## monoclinic HfO2 in P21/c, Nb on Hf's site next to interstitial F, in its lowest form at each charge
HSE06 results
remark: the supercell may bias an open shell's anisotropy; it may have changed its form; not checked against measurements
(0/-1) charge transition level above the VBM at +2% biaxial strain in the (001) plane: 3.828 eV